Fm-3m PrH2(111) on R-3m As(0001) by r2SCAN+rVV10 → interface separation energy 1.07 J m-2, d_min (film–substrate) 2.77 Å, work function difference (PrH2 minus As) -1.56 eV
P21/c La2Si2O7(001) on Im-3m Fe(100) by r2SCAN+rVV10 (remark: this method missed its lab check) → zero-frequency relative permittivity of the film's bulk crystal in the out-of-plane direction 10.7, bulk-crystal electronic permittivity of the film material in the film's out-of-plane direction 3.27
6H-SiC(0001) covered by Y5Si3 by r²SCAN → interfacial energy per unit area (γ_int) 1.51 J m-2
LiF(110) (rock salt structure)–Ir(111) interface by r2SCAN+rVV10 (remark: this method failed a lab check: a work of adhesion's change between two substrates) → work of interfacial separation per unit area 0.60 J m-2, adhesion work (no more than twice the surface energy of the metal) 0.60 J m-2, wetting angle θ 142 °
Nb in place of Ti at the interface of TiSi(111) on Si(001), 0.56×10¹⁴ per cm² by r²SCAN (remark: an idealized interface; this method failed its lab check) → segregation energy from bulk TiSi -0.09 eV, electron barrier change due to interface doping, ΦBn(doped) − ΦBn(clean) -0.01 eV
InGaP2(001) covered by Ta2Si by r2SCAN with HSE06 band edges (remark: this method failed its lab check) → Ec − EF at the interface 0.74 eV, EF − Ev at the interface 0.99 eV
YCrO3(100) (Pnma) on a K2S(110) (Fm-3m) substrate by r2SCAN+rVV10 → interface separation energy 1.10 J m-2, d_min (film–substrate) 2.52 Å, interfacial dipole shift 1.73 eV
crystalline Ti3WC4/a-Al2O3 interface by r²SCAN (remark: a learned potential made the glass) → separated-electrode WF 3.772 eV, work of adhesion Wad for rigid separation 0.934 J m-2
crystalline Ni3Ru/a-HfO2 interface by r²SCAN (remark: a learned potential made the glass; this method failed its lab check) → WF_eff 4.529 eV
Ta2GaC(0001) (P6_3/mmc) on a HgCdTe2(100) (P-4m2) [zincblende (110)] substrate by r2SCAN+rVV10 → d_min (film–substrate) 2.72 Å, interfacial dipole shift 0.85 eV
Ga2O3(11−20) (corundum structure)–AgMg(110) interface by r2SCAN+rVV10 (remark: this method failed its lab check) → work of interfacial separation per unit area 1.69 J m-2, adhesion work (no more than twice the surface energy of the metal) 1.69 J m-2, wetting angle θ 56 °
TaO2(100) (P4_2/mnm) on a WSi2(101) (I4/mmm) substrate by r2SCAN+rVV10 → interface separation energy 1.49 J m-2, d_min (film–substrate) 1.70 Å, work function difference (TaO2 minus WSi2) -0.71 eV
HoHg(100) (Pm-3m) on an InN(10-10) (P6_3mc) substrate by r2SCAN+rVV10 → d_min (film–substrate) 2.35 Å, interfacial dipole shift -0.70 eV
Hf2N2S(0001) (P-3m1)/K2PdCl6(111) (Fm-3m) stack by r2SCAN+rVV10 with HSE06 band edges → valence band discontinuity ΔEv (positive if higher in Hf2N2S) 1.74 eV, conduction band discontinuity ΔEc (positive if higher in Hf2N2S) 1.35 eV
Ni substituting for Co at the sevenfold-coordinated CoSi2(001)/Si(001) interface, sheet concentration of 1.69×10¹⁴ atoms/cm² by HSE06 (remark: an idealized interface; the same calculation in r2SCAN failed its lab check) → electron barrier change due to interface doping, ΦBn(doped) − ΦBn(clean) -0.02 eV
Bi2O2Se(101) (I4/mmm) on a SrUO4(01-12) (R-3m) substrate by r2SCAN+rVV10 → interface separation energy 0.54 J m-2, d_min (film–substrate) 2.44 Å, interfacial dipole shift 0.13 eV
BAs(001) covered by NbPt2 by r²SCAN → interfacial energy per unit area (γ_int) 1.22 J m-2
Ru(0001) on Nb2O5(100) (B-type pentoxide structure) by r2SCAN+rVV10 → interfacial distance 1.53 Å
Hf3Si2(110) (P4/mbm) on a GaSb(110) (F-43m) substrate by r2SCAN+rVV10 → d_min (film–substrate) 2.69 Å, interfacial dipole shift -0.50 eV
RuO2 on Si(110) by r²SCAN → interfacial energy per unit area (γ_int) -5.55 J m-2
LaAlO3(110) (Pm-3m) (distorted by relaxation) on a Pd(110) (Fm-3m) substrate by r2SCAN+rVV10 (remark: an idealized interface; this method failed its lab check) → relaxed-ion inverse interface capacitance 0.3 m²/F, static EOT adder with relaxed ions 0.1 Å
HfO2(210) (Pca2_1) on a WC(11-20) (P-6m2) substrate by r2SCAN+rVV10 (remark: this method missed its lab check) → cross-plane DC dielectric constant of the film 19.6
MoN(10−10) (δ-MoN structure)–W(110) interface by r2SCAN+rVV10 → work of interfacial separation per unit area 4.14 J m-2, adhesion work (no more than twice the surface energy of the metal) 4.14 J m-2, wetting angle θ 87 °, interfacial distance 1.58 Å
N-terminated diamond(110) covered by Ta by r2SCAN with HSE06 band edges (remark: this method failed its lab check) → Ec − EF at the interface 2.58 eV, EF − Ev at the interface 2.71 eV